First-principles data

crystal & space group & system & theory & remark & formation energy [eV] \\
\hline
Mg$_{3}$CaO$_{4}$ & #47 & neutral native O interstitial ($\mathrm{O_{i}}$), 32-atom host supercell, chemical potentials taken from the elemental phases & DFT-r2SCAN & - & 0.74 \\
KH3O2 & P21/c & neutral O vacancy (3-fold site), 24-atom cell, from the pure elements & TM & doubtful: it includes the strain energy of another functional's geometry & 3.72 \\